Calculated properties

Q: What does r2SCAN meta-GGA give for the (001) Na₃YBr₆ surface [P2₁/c]?
A: The VBM depth below vacuum is 6.99 eV.

Q: What does r2SCAN meta-GGA give for the (0001) Cs₂SeO₃ surface [P3̄m1]?
A: The VBM depth below vacuum is 3.92 eV.

Q: What does r2SCAN+rVV10 give for the (110) half-Heusler ZrRuTe surface?
A: The VBM depth below vacuum is 3.90 eV.

Q: What does r2SCAN+rVV10 give for the (001) Cs₂ZnSnTe₄ surface [C2/c]?
A: The VBM depth below vacuum is 4.24 eV.

Q: What does r2SCAN meta-GGA give for the (112̄0) ordered Mg₀.₅Cd₀.₅S surface [R3m]?
A: The VBM depth below vacuum is 6.42 eV.

Task: estimate the r2SCAN meta-GGA result for the (0001) ordered K₀.₅Na₀.₅Cu₃S₂ surface [R3̄m].
Answer: VBM depth below vacuum 3.18 eV

Task: estimate the r2SCAN meta-GGA result for the (001) GaGeAs surface [P4₁2₁2].
Answer: VBM depth below vacuum 4.97 eV

Q: What does r2SCAN+rVV10 give for the (110) surface of CaSnTe2 [P4/mmm]?
A: The VBM depth below vacuum is 4.05 eV.

Q: What does r2SCAN+rVV10 give for the (110) chalcopyrite ZnSiAs₂ surface?
A: The VBM depth below vacuum is 5.38 eV.

Q: What does DFT (PBEsol) give for the (101̄0) MoTe₃O₉ surface [P31c]?
A: The VBM depth below vacuum is 6.77 eV.

Q: What does r2SCAN meta-GGA give for the (100) CuB₃SeS₃ surface [C2/m]?
A: The VBM depth below vacuum is 5.32 eV.

Task: estimate the r2SCAN meta-GGA result for the (0001) surface of MgAl2Si4C6 [P-3m1].
Answer: VBM depth below vacuum 3.40 eV

Q: What does r2SCAN+rVV10 give for the (011) K₅InSe₄ surface [P2₁/c]?
A: The VBM depth below vacuum is 3.58 eV.

Task: estimate the DFT (PBEsol) result for the (010) YZrTaN₄ surface [Pnma].
Answer: VBM depth below vacuum 3.01 eV

Task: estimate the r2SCAN+rVV10 result for the (010) RbPrZnS₃ surface [Cmcm] (remark: 4f levels left out).
Answer: VBM depth below vacuum 3.80 eV

Task: estimate the r2SCAN meta-GGA result for the (100) surface of Ga4GeSe4 [Pa-3].
Answer: VBM depth below vacuum 5.59 eV

Task: estimate the r2SCAN+rVV10 result for the (210) ordered CsMg₀.₅Hg₀.₅Br₃ surface [Fm3̄m].
Answer: VBM depth below vacuum 6.65 eV

Task: estimate the r2SCAN meta-GGA result for the (11-20) surface of YWN3 [R3c].
Answer: VBM depth below vacuum 5.75 eV

Q: What does r2SCAN meta-GGA give for the (101̄0) Rb₂Si₄O₉ surface [P6₃/m]?
A: The VBM depth below vacuum is 5.81 eV.

Task: estimate the r2SCAN meta-GGA result for the (001) surface of Cs2TiSnMo2O8(AsO4)2 [P-1].
Answer: VBM depth below vacuum 5.44 eV

Q: What does r2SCAN meta-GGA give for the (114) surface of ZnCoS2 [P-4m2]?
A: The VBM depth below vacuum is 5.62 eV.

Task: estimate the r2SCAN meta-GGA result for the (112̄) Y₂HfO₅ surface [C2/c].
Answer: VBM depth below vacuum 5.98 eV

Q: What does r2SCAN meta-GGA give for the (001) surface of Si16BC14N [P-42m]?
A: The VBM depth below vacuum is 5.40 eV.

Task: estimate the r2SCAN meta-GGA result for the (100) CaC₂ surface [Pa3̄].
Answer: VBM depth below vacuum 5.58 eV